{"compound": "FePt2Ni8", "space_group": "C2/m", "method": "r2SCAN meta-GGA", "density of states within about 0.4 eV of the Fermi level [states/eV per atom]": 0.899, "spin polarisation near the Fermi level [%]": -64.92, "largest spin moment on one atom [μB]": 3.203}
{"compound": "SrPb4Se4S", "space_group": "Immm", "system": "-2% isotropic strain within the (100) plane", "method": "PET-MAD-S 1.6 (machine-learned potential)", "volume [Å³ per atom]": 28.5}
{"compound": "CdMg3O4", "space_group": "Pmm2", "method": "r2SCAN meta-GGA", "mean electron effective mass [electron masses]": 0.33}
{"compound": "FePt6Cu", "space_group": "P4/mmm", "method": "DFT-LDA", "longitudinal speed of sound in a polycrystal [km/s]": 4.641, "transverse speed of sound in a polycrystal [km/s]": 2.293, "elastic Debye temperature [K]": 318.7}
{"compound": "Na2FeBr4", "space_group": "Cmmm", "system": "spins 120° spiral", "method": "BLYP", "remark": "doubtful", "energy relative to the parallel start [meV per Fe atom]": 28.64}
{"compound": "C6H23N3NiO7Te", "space_group": "P-1", "method": "r²SCAN+rVV10", "volume [Å³ per atom]": 8.4}
{"compound": "magnesium indium oxide", "space_group": "Cmce", "method": "mBEEF", "mean electron effective mass [electron masses]": 0.23}
{"compound": "Co4Fe3Pd", "space_group": "P-6m2", "method": "MACE-MPA-0 (machine-learned potential)", "shear modulus (Hill average) [GPa]": 51.24, "Young's modulus (Hill average) [GPa]": 138.0, "elastic constant C11 [GPa]": 226.3, "elastic constant C12 [GPa]": 127.3, "elastic constant C13 [GPa]": 95.03, "elastic constant C33 [GPa]": 266.1}
{"compound": "Cd2Hg2ZnSe5", "space_group": "I-4m2", "system": "uniaxial strain ε = -2% along [001]", "method": "r2SCAN meta-GGA", "volume [Å³ per atom]": 27.8}
{"compound": "TiCo", "space_group": "Pm-3m", "system": "uniaxial strain ε = -2.4% along [111]", "method": "LDA (VWN)", "remark": "doubtful", "net magnetic moment [μB per atom]": 0.00}
{"compound": "nitrogen", "space_group": "C2/c", "system": "at 2 GPa", "method": "BEEF-vdW", "volume [Å³ per atom]": 17.8}
{"compound": "rock-salt calcium oxide", "space_group": "Fm-3m", "system": "-2.4% isotropic strain within the (110) plane", "method": "DFT (PBEsol)", "hole mass (harmonic mean over directions) [m_e]": 0.823, "energy relative to the unstrained cell [meV/atom]": 13.24, "mean in-plane stress, positive in tension [GPa]": -6.418}